Computed values

tetragonal Fe5MoGe2 [P-4m2]
functional: DFT (PBEsol)
remark: doubtful: two programs disagree under PBEsol
excess enthalpy over a mechanical mixture of Pm-3n Fe3Ge and Pm-3n Mo3Ge: 76.62 meV per atom